Simulation summary

1. Ca2AgBiO4 (space group Pmc21): MACE-MPA-0 (machine-learned potential) softest optical mode frequency at q = 0 (negative if unstable) -75.30 1/cm
2. AsNbO4 (space group Pmn21): PBE+D3(BJ) atomic volume 14.8 Å^3/atom